tetragonal K3Li2Au (No. 129)
functional: DFT-r2SCAN
energy relative to the most stable decomposition products: 63 meV/atom
density of states at the Fermi level: 0.52 per eV per atom

Ba3Au2O6 (Pmmm)
functional: DFT-r2SCAN
energy relative to the most stable decomposition products: 0 meV/atom

FeNiP4 (P21)
functional: DFT-r2SCAN
energy relative to the most stable decomposition products: 23 meV/atom

BaMg2 (Fd-3m)
functional: r2SCAN+rVV10
energy relative to the most stable decomposition products: 16 meV/atom
density of states at the Fermi level: 1.25 per eV per atom

NaBO2 (P63/m)
functional: DFT-r2SCAN
energy relative to the most stable decomposition products: 66 meV/atom

tetragonal YBe2Al2 (No. 129)
functional: DFT-r2SCAN
energy relative to the most stable decomposition products: 162 meV/atom
cohesive energy (E_coh): 4.01 eV per atom
density of states at the Fermi level: 0.25 per eV per atom

monoclinic AgBrF4 (No. 12)
functional: r2SCAN+rVV10
energy relative to the most stable decomposition products: 33 meV/atom

LaPtSi (P63/mmc)
functional: DFT-r2SCAN
energy relative to the most stable decomposition products: 30 meV/atom
density of states at the Fermi level: 0.81 per eV per atom

monoclinic LiCuS4 (No. 10)
functional: DFT-r2SCAN
energy relative to the most stable decomposition products: 48 meV/atom
density of states at the Fermi level: 0.42 per eV per atom

hexagonal NaPbF3 (No. 173)
functional: DFT-r2SCAN
energy relative to the most stable decomposition products: 63 meV/atom

orthorhombic antimony sesquioxide (No. 40)
functional: r2SCAN+rVV10
energy relative to the most stable decomposition products: 34 meV/atom

trigonal Li4Zn5Si3 (No. 156)
functional: r2SCAN+rVV10
energy relative to the most stable decomposition products: 55 meV/atom
density of states at the Fermi level: 0.11 per eV per atom

tetragonal SrRu2B2 (No. 139)
functional: DFT-r2SCAN
energy relative to the most stable decomposition products: -25 meV/atom
density of states at the Fermi level: 0.42 per eV per atom

Cs3Ta3O6(BO3)2 (P31m)
functional: DFT-r2SCAN
remark: with spin-orbit coupling
energy relative to the most stable decomposition products: 41 meV/atom

monoclinic thallous selenite (No. 8)
functional: r2SCAN+rVV10
energy relative to the most stable decomposition products: 7 meV/atom

monoclinic InSiHSe4 (No. 3)
functional: r2SCAN+rVV10
energy relative to the most stable decomposition products: 107 meV/atom

orthorhombic CdBeSi2O6 (No. 21)
functional: DFT-r2SCAN
energy relative to the most stable decomposition products: 74 meV/atom

orthorhombic NaAuSi (No. 44)
functional: DFT-r2SCAN
energy relative to the most stable decomposition products: -24 meV/atom

monoclinic NiCr2Se2S2 (No. 12)
functional: DFT-r2SCAN
energy relative to the most stable decomposition products: 22 meV/atom

HfZrSe3S3 (Pm)
functional: r2SCAN+rVV10
energy relative to the most stable decomposition products: 12 meV/atom

trigonal Li2Mg5Ge2Te8 (No. 164)
functional: r2SCAN+rVV10
energy relative to the most stable decomposition products: 61 meV/atom

tetragonal HfTiN2 (No. 141)
functional: DFT-r2SCAN
energy relative to the most stable decomposition products: 39 meV/atom
density of states at the Fermi level: 0.38 per eV per atom

tetragonal LiPd2Cu (No. 123)
functional: DFT-r2SCAN
energy relative to the most stable decomposition products: -20 meV/atom
density of states at the Fermi level: 0.28 per eV per atom

orthorhombic potassium difluorodioxoiodate (No. 29)
functional: DFT-r2SCAN
energy relative to the most stable decomposition products: -44 meV/atom

triclinic ThTe2Br2 (No. 2)
functional: r2SCAN+D4
energy relative to the most stable decomposition products: 19 meV/atom

tetragonal Ba2ZrTiO6 (No. 99)
functional: DFT-HSE06
energy relative to the most stable decomposition products: -1 meV/atom

orthorhombic Na2HgSe2 (No. 72)
functional: r2SCAN+rVV10
energy relative to the most stable decomposition products: 47 meV/atom

tetragonal Na11Te4F3 (No. 119)
functional: DFT-r2SCAN
energy relative to the most stable decomposition products: 30 meV/atom

cubic WGa4 (No. 229)
functional: DFT-r2SCAN
energy relative to the most stable decomposition products: -91 meV/atom
density of states at the Fermi level: 0.04 per eV per atom

Ca2RhH7 (R-3m)
functional: DFT-r2SCAN
energy relative to the most stable decomposition products: 38 meV/atom

orthorhombic CaMgF4 (No. 36)
functional: DFT-r2SCAN
energy relative to the most stable decomposition products: 63 meV/atom

rhombohedral HfZrB2 (No. 160)
functional: DFT-r2SCAN
energy relative to the most stable decomposition products: 41 meV/atom